Simulation summary

Crystal	Space group	System	Method	Result
hexagonal LiZnGe	#194	-	hybrid DFT (HSE06)	calculated band gap E_g 0.00 eV
SrCa3Po4	Pm-3m	+0.5% biaxial strain in the (110) plane	DFT (r2SCAN)	absorption edge at α = 10 μm⁻¹ 2.813 eV; reflectance R at λ = 589 nm 24.33 %; refractive index n (λ = 589 nm) 2.947; imaginary refractive index (589 nm) 0.002; refractive index n (λ = 193 nm) 1.344; imaginary refractive index (193 nm) 2.410